First-principles data

Task: estimate the PET-MAD-S 1.6 (machine-learned potential) result for Li$_{2}$HgSnS$_{2}$Te$_{2}$ (space group C2, no. 5).
Answer: minimum optical phonon frequency ω$_{min}$ at the Γ point (imaginary modes negative) 37.94 cm-1

Q: What does r²SCAN give for Y$_{3}$Tl (space group Pm$\bar{3}$m, no. 221)?
A: The minimum optical phonon frequency ω$_{min}$ at the Γ point (imaginary modes negative) is 81.76 cm-1.

Task: estimate the PBEsol result for KInPo (space group P2$_{1}$/m, no. 11).
Answer: minimum optical phonon frequency ω$_{min}$ at the Γ point (imaginary modes negative) 27.22 cm-1

Task: estimate the HSE06+D3(BJ) result for C6H8N2O2 (space group P21/c) (at 1.5 GPa).
Answer: minimum optical phonon frequency ω$_{min}$ at the Γ point (imaginary modes negative) 55.98 cm-1

Task: estimate the PBEsol result for Ag$_{8}$Al (space group I4/mmm, no. 139).
Answer: minimum optical phonon frequency ω$_{min}$ at the Γ point (imaginary modes negative) 85.23 cm-1

Task: estimate the SevenNet-0 (machine-learned potential) result for B$_{2}$CS (space group I$\bar{4}$2d, no. 122).
Answer: minimum optical phonon frequency ω$_{min}$ at the Γ point (imaginary modes negative) 372.1 cm-1

Task: estimate the EAM (force field) result for cubic titanium trialuminide (-1% axial strain in the [110] direction).
Answer: minimum optical phonon frequency ω$_{min}$ at the Γ point (imaginary modes negative) 228.4 cm-1

Q: What does HSE06 give for Pd3Se2 (space group R32)?
A: The minimum optical phonon frequency ω$_{min}$ at the Γ point (imaginary modes negative) is 114.4 cm-1.

Q: What does PBEsol give for Cs$_{2}$LiRhF$_{6}$ (space group Fm$\bar{3}$m, no. 225)?
A: The minimum optical phonon frequency ω$_{min}$ at the Γ point (imaginary modes negative) is -75.84 cm-1.

Task: estimate the MACE-MPA-0 (machine-learned potential) result for La2Pd2Tl (space group P4/mbm).
Answer: minimum optical phonon frequency ω$_{min}$ at the Γ point (imaginary modes negative) 41.35 cm-1

Q: What does PBEsol give for Y$_{5}$SiSe$_{4}$ (space group I4/m, no. 87)?
A: The minimum optical phonon frequency ω$_{min}$ at the Γ point (imaginary modes negative) is 81.55 cm-1.

Q: What does PET-OMAD-S (machine-learned potential) give for Lu$_{3}$HfN$_{4}$ (space group Cmmm, no. 65)?
A: The minimum optical phonon frequency ω$_{min}$ at the Γ point (imaginary modes negative) is 106.8 cm-1.

Q: What does r2SCAN+D3(BJ) give for C$_{6}$H$_{10}$N$_{2}$O$_{4}$ (space group Ibam, no. 72) (at 4.5 GPa)?
A: The minimum optical phonon frequency ω$_{min}$ at the Γ point (imaginary modes negative) is 85.92 cm-1.

Q: What does PET-MAD-S 1.6 (machine-learned potential) give for Ta$_{3}$Ru$_{3}$AgAl (space group Pmm2, no. 25)?
A: The minimum optical phonon frequency ω$_{min}$ at the Γ point (imaginary modes negative) is 78.92 cm-1.

Q: What does HSE12s give for Ta$_{7}$Ru (space group Im$\bar{3}$m, no. 229)?
A: The minimum optical phonon frequency ω$_{min}$ at the Γ point (imaginary modes negative) is 74.72 cm-1.

Q: What does PET-OMAD-S (machine-learned potential) give for Ga$_{5}$P$_{2}$AsSb$_{2}$ (space group Imm2, no. 44)?
A: The minimum optical phonon frequency ω$_{min}$ at the Γ point (imaginary modes negative) is 48.90 cm-1.

Q: What does PET-MAD-S 1.6 (machine-learned potential) give for TaNbN$_{2}$ (space group Imm2, no. 44)?
A: The minimum optical phonon frequency ω$_{min}$ at the Γ point (imaginary modes negative) is 210.9 cm-1.

Q: What does PET-OMat-S (machine-learned potential) give for ZnHg$_{3}$S$_{2}$Se$_{2}$ (space group Fmm2, no. 42)?
A: The minimum optical phonon frequency ω$_{min}$ at the Γ point (imaginary modes negative) is 26.14 cm-1.

Q: What does SevenNet-l3i5 (machine-learned potential) give for InAlPBi (space group P3m1, no. 156)?
A: The minimum optical phonon frequency ω$_{min}$ at the Γ point (imaginary modes negative) is 47.96 cm-1.

Task: estimate the rVV10 result for HfPoSe$_{4}$ (space group P2/m, no. 10).
Answer: minimum optical phonon frequency ω$_{min}$ at the Γ point (imaginary modes negative) 33.28 cm-1

Q: What does HSE06 give for CdAuF$_{5}$ (space group P$\bar{1}$, no. 2)?
A: The minimum optical phonon frequency ω$_{min}$ at the Γ point (imaginary modes negative) is 61.59 cm-1.

Task: estimate the PBEsol result for Y$_{2}$AsTe (space group R$\bar{3}$m, no. 166).
Answer: minimum optical phonon frequency ω$_{min}$ at the Γ point (imaginary modes negative) 123.3 cm-1

Q: What does rVV10 give for C$_{7}$H$_{4}$NiO$_{2}$S$_{7}$ (space group C2/c, no. 15) (at 1 GPa)?
A: The minimum optical phonon frequency ω$_{min}$ at the Γ point (imaginary modes negative) is 39.07 cm-1.

Task: estimate the SevenNet-0 (machine-learned potential) result for KCN5O2 (space group Cc).
Answer: minimum optical phonon frequency ω$_{min}$ at the Γ point (imaginary modes negative) 39.99 cm-1